First-principles data

When monoclinic NiSbTe in P2_1/c is calculated with r²SCAN, the interband ε2 (0.5 eV) is 57, the interband ε2 (0.75 eV) is 29, the interband ε2 (1 eV) is 23, the interband ε2 (1.25 eV) is 24, the interband ε2 (1.5 eV) is 25 and the interband ε2 (2 eV) is 26.

When monoclinic PdSc2Si3 in Cm is calculated with r²SCAN, the interband ε2 (3 eV) is 15 and the interband ε2 (5 eV) is 9.9.

When hexagonal Co3Ge in P6_3/mmc is calculated with r²SCAN, the interband ε2 (0.5 eV) is 69, the interband ε2 (0.75 eV) is 65, the interband ε2 (1 eV) is 41, the interband ε2 (1.25 eV) is 29, the interband ε2 (1.5 eV) is 23 and the interband ε2 (2 eV) is 23.

We ran r²SCAN on orthorhombic In2Sn2Y in Cmcm and found that its interband ε2 (0.5 eV) is 118, its interband ε2 (0.75 eV) is 77, its interband ε2 (1 eV) is 53, its interband ε2 (1.25 eV) is 41, its interband ε2 (1.5 eV) is 38 and its interband ε2 (2 eV) is 24.

We ran r²SCAN on rhombohedral Ag2Al7Ca2Y in R-3m and found that its interband ε2 (3 eV) is 16 and its interband ε2 (5 eV) is 5.1.

We ran r²SCAN on hexagonal BaGa3Zn2 in P6/mmm and found that its interband ε2 (0.5 eV) is 73, its interband ε2 (0.75 eV) is 53, its interband ε2 (1 eV) is 38, its interband ε2 (1.25 eV) is 26, its interband ε2 (1.5 eV) is 28 and its interband ε2 (2 eV) is 20.

When cubic FeGaV6 in Pm-3 is calculated with r²SCAN, the interband ε2 (0.5 eV) is 107, the interband ε2 (0.75 eV) is 90, the interband ε2 (1 eV) is 75, the interband ε2 (1.25 eV) is 55, the interband ε2 (1.5 eV) is 45 and the interband ε2 (2 eV) is 29.

When hexagonal Rh6ScSn4 in P-6m2 is calculated with r²SCAN, the interband ε2 (3 eV) is 12 and the interband ε2 (5 eV) is 8.1.

We ran r2SCAN+rVV10 on monoclinic Ag2Cl5Mg in C2/m and found that its interband ε2 (3 eV) is 0.34 and its interband ε2 (5 eV) is 1.0.

We ran r²SCAN on CePt3 in Pm-3m and found that its interband ε2 (3 eV) is 28 and its interband ε2 (5 eV) is 12.

When Y2ScCu in P4mm is calculated with r²SCAN, the interband ε2 (0.5 eV) is 59, the interband ε2 (0.75 eV) is 44, the interband ε2 (1 eV) is 34, the interband ε2 (1.25 eV) is 27, the interband ε2 (1.5 eV) is 19 and the interband ε2 (2 eV) is 13.

When monoclinic Ca3N6TaZr2 in C2/m is calculated with r²SCAN, the interband ε2 (0.5 eV) is 2.6, the interband ε2 (0.75 eV) is 0.86, the interband ε2 (1 eV) is 0.43, the interband ε2 (1.25 eV) is 0.21, the interband ε2 (1.5 eV) is 0.09 and the interband ε2 (2 eV) is 0.10.

When TiRhPdGa in I-4m2 is calculated with r²SCAN, the interband ε2 (0.5 eV) is 56, the interband ε2 (0.75 eV) is 35, the interband ε2 (1 eV) is 28, the interband ε2 (1.25 eV) is 25, the interband ε2 (1.5 eV) is 24 and the interband ε2 (2 eV) is 24.

When hexagonal Cu2PdZn6 in P-62m is calculated with r²SCAN, the interband ε2 (0.5 eV) is 106, the interband ε2 (0.75 eV) is 41, the interband ε2 (1 eV) is 34, the interband ε2 (1.25 eV) is 16, the interband ε2 (1.5 eV) is 14 and the interband ε2 (2 eV) is 12.

We ran r²SCAN on monoclinic Au5Pd4Zn2 in P2/m and found that its interband ε2 (3 eV) is 10 and its interband ε2 (5 eV) is 5.3.

We ran r²SCAN on Sc4BBr3Cl2 in C2/m and found that its interband ε2 (3 eV) is 2.6 and its interband ε2 (5 eV) is 2.4.

When orthorhombic Ir2Mg2Sn in Immm is calculated with r²SCAN, the interband ε2 (0.5 eV) is 36, the interband ε2 (0.75 eV) is 24, the interband ε2 (1 eV) is 16, the interband ε2 (1.25 eV) is 14, the interband ε2 (1.5 eV) is 15 and the interband ε2 (2 eV) is 15.

When hexagonal AsHf6Sn2 in P-62m is calculated with r²SCAN, the interband ε2 (0.5 eV) is 43, the interband ε2 (0.75 eV) is 34, the interband ε2 (1 eV) is 34, the interband ε2 (1.25 eV) is 34, the interband ε2 (1.5 eV) is 31 and the interband ε2 (2 eV) is 26.

When tetragonal GeMnZr in P4/nmm is calculated with r²SCAN, the interband ε2 (3 eV) is 14 and the interband ε2 (5 eV) is 8.3.

When hexagonal AuC2PZr4 in P-6m2 is calculated with r²SCAN, the interband ε2 (0.5 eV) is 38, the interband ε2 (0.75 eV) is 39, the interband ε2 (1 eV) is 53, the interband ε2 (1.25 eV) is 38, the interband ε2 (1.5 eV) is 17 and the interband ε2 (2 eV) is 6.8.

When ZrAgZn in P-6m2 is calculated with r²SCAN, the interband ε2 (0.5 eV) is 40, the interband ε2 (0.75 eV) is 44, the interband ε2 (1 eV) is 31, the interband ε2 (1.25 eV) is 34, the interband ε2 (1.5 eV) is 36 and the interband ε2 (2 eV) is 26.

When rhombohedral AsLa8Sb4Te3 in R-3m is calculated with r2SCAN+rVV10, the interband ε2 (3 eV) is 9.2 and the interband ε2 (5 eV) is 9.2.

We ran r²SCAN on Ca4C3S in P1 and found that its interband ε2 (0.5 eV) is 11, its interband ε2 (0.75 eV) is 7.3, its interband ε2 (1 eV) is 4.9, its interband ε2 (1.25 eV) is 3.6, its interband ε2 (1.5 eV) is 4.0 and its interband ε2 (2 eV) is 3.5.

We ran r²SCAN on Mn3Pd4Ge in I4/mmm and found that its interband ε2 (0.5 eV) is 35, its interband ε2 (0.75 eV) is 45, its interband ε2 (1 eV) is 39, its interband ε2 (1.25 eV) is 40, its interband ε2 (1.5 eV) is 30 and its interband ε2 (2 eV) is 22.